When Li4FeHfO6 in C2 is calculated with r²SCAN+U, the VB1–VB2 splitting in the spin channel of the VBM is 0.89 eV.
When Li5BS4 in Pmmn is calculated with r²SCAN, the formation energy is -1.23 eV/atom.
We ran r²SCAN on Hf2Fe3Ru in P6_3/mmc and found that its worst-axis resistivity scaling figure of merit ρ0 × λ is 27.0 ×10⁻¹⁶ Ω m² and its degree of transport spin polarisation is 6 %.
We ran r²SCAN+rVV10 on C16H18NO3P in P-1 and found that its number of electrons in occupied 2p states per C atom is 2.9, its VBM-referenced center of mass of the occupied C 2p partial DOS is -4.47 eV, its number of electrons in occupied 1s states per H atom is 0.7, its VBM-referenced center of mass of the occupied H 1s partial DOS is -5.10 eV, its number of electrons in occupied 3p states per P atom is 1.1 and its VBM-referenced center of mass of the occupied P 3p partial DOS is -6.39 eV.
We ran r²SCAN on U2TiS5 in Pnma and found that its S 3p-band center vs. EF (occupied states) is -3.99 eV.
We ran r²SCAN on La2Ni3InSi4 in P-4m2 and found that its bulk modulus B is 118 GPa.
When La3Al5O12 in Ia-3d is calculated with r²SCAN, the number of electrons in occupied 2p states per O atom is 5.0 and the VBM-referenced center of mass of the occupied O 2p partial DOS is -2.03 eV.
We ran r²SCAN on PaZrN3 in C2/m and found that its formation energy is -1.83 eV/atom.